Computed values

AlGaP2 (P-4m2) by PBEsol on HSE06 bands with spin–orbit coupling (remark: doubtful) -> electron mobility perpendicular to the c axis at 300 K 184.2 cm²/Vs, 300 K hole mobility along the crystallographic c axis 128.5 cm²/Vs